Formula; Symmetry; Case; Method; Remark; E − E(P-6 ordering) [meV atom⁻¹]
Ti3Co3SiGe2; P-62m; P-62m order with 67% unlike pairs; MACE-MPA-0 (machine-learned potential); -; -11.83
CrNbVN₃; P-62c; -; LAK; doubtful: it includes the strain energy of another functional's geometry; -9.841
TaNbTiN3; P-62m; -; LDA; doubtful: it includes the strain energy of another functional's geometry; -3.638
NbVN₂; P-6m2; -; PET-OMAD-S (machine-learned potential); -; 4.074
WNbAlN3; P-62c; -; vdW-DF-cx; doubtful: it includes the strain energy of another functional's geometry; 3.104
Zr6CoAlSb; P-62c; -; PBE; doubtful: it includes the strain energy of another functional's geometry; 2.214